DFT results

formula; symmetry; case; method; result
tetragonal HfZrMoRh; P4mm; under 3 GPa pressure; hybrid DFT (HSE06); calculated Eg 0.00 eV
tetragonal ordered AlSb0.5As0.5; P4/mmm; +1.2% uniaxial deformation along [110]; PET-OMat-S (machine-learned potential); cell volume per atom 21.6 A^3/atom